DFT results

formula & system & theory & remark & infrared intensity per cell for polarization perpendicular to the surface [km/mol] \\
\hline
otherwise H-covered Si(001)-2×1 & band of the symmetric Ge-H stretch of GeH3 bonded to Ge (2 modes per cell) at the reacting site after the step Ge2H6(g) → GeH3* + GeH3* (at the two atoms of one dimer (bare Ge and bare Ge)), 2.4 nm² cell & DFT (PBEsol) & not checked against measurements; the product may have lower forms & 50 \\
α-cristobalite SiO2(101) with 4.9 single silanols per nm² & band of the skeletal bend at C bonded to Mo and O (mixed with the skeletal bend at Mo bonded to five C and O; the highest in wavenumber of 4 such; 2 modes per cell) at the reacting site after the step Mo(CO)6 → Mo(CO)5* + CO, 1.6 nm² cell & DFT (PBEsol) & not checked against measurements; the product may have lower forms & 9.9 \\